Simulation summary

ωB97M-V/SMD//B3LYP-D4 gives the second TS of F⁻-induced W–O bond scission in aqueous WO₂(OH)-OWO₂OH (a molecular model of WO₃) (1 further explicit water, etchant at 1 mol/L, a path on which the metal first binds the new group; at this point: W-O forms, W-O breaks and H transfer) a Wiberg index of the scissile W–O bond to the leaving group of 0.11, an IAO charge on the central W atom of 2.09 e and an IAO-derived partial atomic charge on the O being displaced of -0.77 e.